OH-terminated α-cristobalite SiO2(101) with 4.9 OH nm⁻² as single silanols, reaction O-Ta(NMe2)4* + H2O + H2O → O-Ta(NMe2)3(OH)* + HNMe2 + H2O (co-reactant's ligand exchange; following O-H* + Ta(NMe2)5 → O-Ta(NMe2)4* + HNMe2; the grafted Ta is bonded to one O of the surface), simulation cell of area 1.63 nm²
functional: HSE06-D3(BJ)//r2SCAN+rVV10
remark: r2SCAN+rVV10 missed its lab check on barriers; a barrierless path may exist
energy barrier relative to the adsorbed reactants: 0.41 eV
transition-state energy relative to the separated reactants: -0.77 eV
transition-state energy relative to the adsorbed products: 0.79 eV
overall activation energy (maximum energy increase from any state to any later state, including desorption): 1.18 eV

amorphous Si3N4 with 4.3 NH2 and 4.3 NH per nm², etch step (*N)2(*NH)SiF + HF(g) → (*N)(*NH)SiF2 + *NH (HF breaking the Si-N back bond (to *N), with a neighbouring group of the surface as the proton's relay), at the Si that starts bonded to F at 1.61, N at 1.70, N at 1.78 and N at 1.82 Å, whose 1.82 Å bond breaks, 1.16 nm² cell
functional: rev-vdW-DF2//r2SCAN+rVV10
remark: r2SCAN+rVV10 missed its lab check on barriers; its edge-sharing tetrahedra may be unusually reactive; one patch of a glass that a learned potential made; one site of one small amorphous model; the surface is metastable, as it has a lower form
barrier height referenced to an intermediate: 1.08 eV
transition-state energy relative to the separated reactants: 0.23 eV
reverse barrier: 2.08 eV

dimerized Si(100)-(2×1) with one terminal Si-H bond per dimer atom, etch step (*Si)2(*SiH)Si• + CH3F(g) → (*Si)2(*SiH)SiF + CH3(g) (the dangling bond taking F from CH3F), in-plane cell area of 1.18 nm²
functional: rev-vdW-DF2//r2SCAN+rVV10
remark: r2SCAN+rVV10 missed its lab check on barriers; semilocal DFT tends to lower or remove radicals' barriers
activation barrier relative to the adsorbed reactants: 0.66 eV
transition-state energy relative to the separated reactants: 0.44 eV
transition-state energy relative to the adsorbed products: 1.34 eV
overall activation energy (maximum energy rise from any state to any later state, desorption included): 0.66 eV